At the r2SCAN level, an O atom (bonded to 2 In, 1 Ga and 1 Zn; 3.59 Å from the defect) at interstitial H (charge -1; as a hydroxyl; nearest metals Ga at 2.5 Å, Ga at 2.7 Å, In at 2.8 Å, Ga at 3.2 Å and Zn at 3.2 Å) in amorphous form of InGaZnO$_4$ (remark: not checked against measurements; a learned potential made the glass; it may ionize in a larger cell; metals trap two of the electrons, and in HSE06 such forms are almost never as stable as charge +1; includes a lasting rearrangement of the glass; without the cell's charged background, about 0.2 eV higher per unit of positive charge; with the core hole its sign may differ) shows an O 1s binding energy shift in the initial-state approximation, relative to the O mean in the pristine film of 0.33 eV and an initial-state ΔBE(O 1s) vs. the same atom without the defect of 0.09 eV.